Calculated properties

| formula | space group | method | result |
|---|---|---|---|
| monoclinic ordered HfTe0.75Se0.25 | No. 5 | DFT-r2SCAN | mean distance from Se to its 6 nearest neighbours 2.809 Å; mean distance from Te to its 6 nearest neighbours 2.866 Å |
| monoclinic ordered SrSe0.4S0.4Te0.2 | No. 8 | DFT-r2SCAN | mean distance from Se to its 6 nearest neighbours 3.145 Å; mean distance from S to its 6 nearest neighbours 3.094 Å |
| monoclinic Ca6Se5 | No. 12 | DFT-HSE06 | mean distance from Se to its 6 nearest neighbours 2.961 Å |
| orthorhombic ordered Zr2Se0.75S0.25 | No. 44 | DFT-r2SCAN | mean distance from Se to its 6 nearest neighbours 2.759 Å |